formula; symmetry; system; method; nearest-neighbour Sn–Al distance, charge state +1 [Å]; off-center displacement of Sn (charge state +1) [Å]; nearest-neighbour Sn–Al distance, charge state 0 [Å]; off-center displacement of Sn (charge state 0) [Å]; nearest-neighbour Sn–Al distance, charge state -1 [Å]; off-center displacement of Sn (charge state -1) [Å]
Al8SbAs7; F-43m; Sn on As's site, an ordered alloy, on the 24g site with 4 Al neighbours at a mean 2.47 Å; DD-RSH-CAM; 2.62; 0.22; 2.60; 0.11; 2.56; 0.02